Computed values

With collision-limit rate theory on CCSD(T)//ωB97X-D3(BJ), we obtain for the gas-phase protolysis CuCl + H2O2 → Cu(OOH) + HCl (remark: the same calculation in ωB97M-V missed its lab check on rates; no saddle was found, and the real rate may be far lower) a log10 k$_∞$ at 100 °C (upper limit, k$_∞$ in cm³ molecule⁻¹ s⁻¹) of -24.8, a log10 k$_∞$ at 200 °C (upper limit, k$_∞$ in cm³ molecule⁻¹ s⁻¹) of -21.4, a log10 k$_∞$ at 300 °C (upper limit, k$_∞$ in cm³ molecule⁻¹ s⁻¹) of -19.2 and a log10 k$_∞$ at 400 °C (upper limit, k$_∞$ in cm³ molecule⁻¹ s⁻¹) of -17.6.
With collision-limit rate theory on ωB97M-V//ωB97X-D3(BJ), we obtain for the bimolecular gas-phase exchange HfI4 + AlCl3 → HfClI3 + AlCl2I (remark: not checked against measurements; no saddle was found, and the real rate may be far lower) a log10 k$_∞$ at 100 °C (upper limit, k$_∞$ in cm³ molecule⁻¹ s⁻¹) of -9.7, a log10 k$_∞$ at 200 °C (upper limit, k$_∞$ in cm³ molecule⁻¹ s⁻¹) of -9.6, a log10 k$_∞$ at 300 °C (upper limit, k$_∞$ in cm³ molecule⁻¹ s⁻¹) of -9.6 and a log10 k$_∞$ at 400 °C (upper limit, k$_∞$ in cm³ molecule⁻¹ s⁻¹) of -9.6.